Calculated properties

| compound | space group | theory | remark | result |
|---|---|---|---|---|
| Ca2PdPt3Si4 | P-4m2 | r2SCAN | - | bulk modulus 135 GPa |
| MgTa2Ru5B2 | P4/mbm | r2SCAN | - | ε_2 at 3 eV excluding the intraband (Drude) term 23; ε_2 at 5 eV excluding the intraband (Drude) term 12 |
| Nb2V4Ge3C3 | C2/c | r2SCAN | - | formation energy -0.54 eV/atom |
| C12H12ClNO2S3 | P-1 | r2SCAN+rVV10 | - | formation energy -0.15 eV/atom |
| Y2CuGe6 | Amm2 | r2SCAN | - | shortest Cu–Ge bond length 2.31 angstrom; Ge–Ge nearest-neighbor distance 2.46 angstrom; shortest Y–Ge bond length 2.99 angstrom |
| Mg2AgAu4Sn | R-3m | r2SCAN | - | Fermi-level DOS projected onto Ag 4d orbitals (per eV per Ag atom) 0.049; Fermi-level DOS projected onto Au 5d orbitals (per eV per Au atom) 0.054; Fermi-level DOS projected onto Sn 5s orbitals (per eV per Sn atom) 0.091; Fermi-level DOS projected onto Sn 5p orbitals (per eV per Sn atom) 0.39 |
| Ni4Rh2Cu3 | C2/m | r2SCAN | - | magnetic moment on the rhodium atom 0.71 Bohr magnetons |
| La4BBr5 | C2/m | r2SCAN+rVV10 | - | Fermi-level DOS projected onto La 5d orbitals (per eV per La atom) 1.04; Fermi-level DOS projected onto La 4f orbitals (per eV per La atom) 0.078; Fermi-level DOS projected onto B 2p orbitals (per eV per B atom) 0.14; Fermi-level DOS projected onto Br 4p orbitals (per eV per Br atom) 0.044 |
| Ba3In2OsO9 | Immm | r2SCAN | - | 5p orbital population per Ba atom (occupied states) 5.9; mean energy of the filled barium 5p states measured from the Fermi level -11.67 eV; 5s orbital population per In atom (occupied states) 0.5; mean energy of the filled indium 5s states measured from the Fermi level -6.35 eV; 5p orbital population per In atom (occupied states) 0.7; mean energy of the filled indium 5p states measured from the Fermi level -4.47 eV |
| MgCoSn2V3(PO4)6 | P1 | r2SCAN+U | - | 300 K effective density of valence-band states N_V 9e+20 per cm³; VB1–VB2 splitting in the spin channel of the VBM 0.03 eV; ΔE to VB top of opposite spin 1.15 eV |
| La2Ni3PtAs4 | P-4m2 | HSE06 | - | bandgap calculated with spin–orbit coupling (SOC) 0.00 eV |
| HfPd6Ge | Cmmm | r2SCAN | - | density of states at the Fermi energy 0.23 per eV per atom |
| Cs3MoS3 | C2/m | r2SCAN+rVV10 shifted to the HSE06 gap | - | refractive index at 589 nm nearly normal to the ab plane 1.94; refractive index at 589 nm for light polarized along b 2.14; 589 nm refractive index along an indicatrix axis inclined at 6° to a 2.27 |
| Tl2BiScS4 | P2/m | r2SCAN+rVV10 | - | 3d orbital population per Sc atom (occupied states) 1.6; 3p orbital population per S atom (occupied states) 4.7; occupied S 3p band centre relative to the VBM -2.71 eV |
| Y2MnGa6 | Fm-3m | r2SCAN | - | C11 183 GPa; C12 32.8 GPa; C44 30.8 GPa |
| HfRuSi | P-62m | r2SCAN | - | 5d orbital population per Hf atom (occupied states) 3.1; mean energy of the filled hafnium 5d states measured from the Fermi level -3.09 eV; 4d orbital population per Ru atom (occupied states) 7.4; mean energy of the filled ruthenium 4d states measured from the Fermi level -2.89 eV; 3p orbital population per Si atom (occupied states) 2.9; mean energy of the filled silicon 3p states measured from the Fermi level -3.94 eV |
| BaAg(SeO3)2 | C2/c | r2SCAN | - | formation energy -1.26 eV/atom |
| TiRhZn2 | Pmmn | r2SCAN | - | ω_p 3.77 eV; root mean square (RMS) electron velocity on the Fermi surface 4.16 ×10⁵ m/s; electrical resistivity times electron MFP 15.2 ×10⁻¹⁶ Ω m²; minimum plasma energy ħω_p 3.25 eV; maximum plasma frequency 4.07 eV; ρ × λ (best axis) 14.6 ×10⁻¹⁶ Ω m² |
| Pd8Si2As | C2/m | r2SCAN | - | V_zz at the Si nucleus 0.89 ×10²¹ V/m²; quadrupole asymmetry parameter for silicon 0.95; V_zz at the As nucleus 4.66 ×10²¹ V/m²; quadrupole asymmetry parameter for arsenic 0.28; magnitude of C_Q(As) 35.0 MHz; position of the highest-frequency peak in the arsenic NQR spectrum 17.7 MHz |
| monoclinic double perovskite Sr2YbNbO6 | - | r2SCAN | - | bulk modulus under hydrostatic loading 153 GPa |
| SrLaTcN4 | P2_1/m | r2SCAN+SOC | - | valence-band spin-splitting energy 0.00 meV; valence-band spin-splitting strength α_v 0.00 eV Å; spin-orbit-induced spin splitting in the conduction band 0.00 meV; conduction-band spin-splitting coefficient α 0.00 eV Å |
| Ta2W3Mo2 | C2/m | r2SCAN | - | V_zz at the Ta nucleus -1.98 ×10²¹ V/m²; quadrupole asymmetry parameter for tantalum 0.15; magnitude of C_Q(Ta) 152 MHz; position of the highest-frequency peak in the tantalum NQR spectrum 32.4 MHz; V_zz at the Mo nucleus 1.47 ×10²¹ V/m²; quadrupole asymmetry parameter for molybdenum 0.08 |
| Hf3PdZn2 | P4mm | r2SCAN | - | ω_p 2.82 eV; root mean square (RMS) electron velocity on the Fermi surface 3.23 ×10⁵ m/s; electrical resistivity times electron MFP 22.0 ×10⁻¹⁶ Ω m²; minimum plasma energy ħω_p 1.48 eV; maximum plasma frequency 3.30 eV; ρ × λ (best axis) 16.8 ×10⁻¹⁶ Ω m² |
| Sc3Sb2Se | Immm | r2SCAN | - | ε_2 at 3 eV excluding the intraband (Drude) term 12; ε_2 at 5 eV excluding the intraband (Drude) term 6.8 |
| LaScNi2P2 | P-3m1 | r2SCAN | - | magnitude of C_Q(Sc) 1.95 MHz; position of the highest-frequency peak in the scandium NQR spectrum 0.417 MHz; V_zz at the Ni nucleus 6.29 ×10²¹ V/m²; quadrupole asymmetry parameter for nickel 0.00; magnitude of C_Q(Ni) 24.6 MHz; position of the highest-frequency peak in the nickel NQR spectrum 12.3 MHz |
| C14H9O10S2Yb | P-1 | r2SCAN+rVV10 | - | shortest H–O bond length 0.96 angstrom; shortest H–C bond length 1.08 angstrom; shortest C–O bond length 1.22 angstrom; C–C nearest-neighbor distance 1.39 angstrom; shortest O–S bond length 1.45 angstrom; shortest Yb–O bond length 2.19 angstrom |
| K6Co2O7 | P2_1/c | r2SCAN+U | - | largest on-site spin moment (sphere-integrated) 2.91 Bohr magnetons; altermagnetic stabilisation energy, min E_other − min E_AM -150 meV per magnetic atom |
| Sr3MnSn2O9 | P-3m1 | r2SCAN+U | - | average manganese spin moment with its induced spin polarisation included 3 Bohr magnetons |
| HfNbS4 | P2/m | r2SCAN+rVV10 | - | ω_p 3.29 eV; root mean square (RMS) electron velocity on the Fermi surface 4.81 ×10⁵ m/s; electrical resistivity times electron MFP 22.6 ×10⁻¹⁶ Ω m²; minimum plasma energy ħω_p 1.35 eV; maximum plasma frequency 4.23 eV; ρ × λ (best axis) 14.4 ×10⁻¹⁶ Ω m² |
| TaVB | Pnma | r2SCAN | metallic, and in good metals electrons carry most of the heat | Pugh's ratio B/G 1.53; speed of longitudinal sound waves 6.60 km/s; speed of sound (transverse waves) 3.90 km/s; Debye-averaged speed of sound 4.33 km/s; Debye temperature T_D 563 K; κ_ph,min 1.5 W/(m K) |
| Ag5Br2F5 | P-1 | r2SCAN | - | volume per atom 17.6 Å3/atom |
| Ag2CuPdCl6 | P1 | r2SCAN+rVV10 | - | electron effective mass m* 6.50 m_e |